Computed values

SiO₂(101) (α-cristobalite, 4.9 single silanols/nm²), band of the rock of CH2 bonded to two C (the highest in wavenumber of 5 such; one mode per cell) at the reacting site after the step O-H* + Ir(EtCp)(cod) → O-Ir(cod)* + EtCpH (cod = 1,5-cyclooctadiene), supercell cross-section 1.6 nm²
functional: rev-vdW-DF2
remark: such values missed their lab check in r2SCAN+rVV10; the product may have lower forms
harmonic vibrational wavenumber ν̃: 1061 cm^-1